{"compound": "NaLiRu2O6", "space_group": "C2", "method": "r2SCAN", "average nearest-neighbor distance around Li (CN = 6) [Å]": 2.192, "average nearest-neighbor distance around Na (CN = 6) [Å]": 2.242}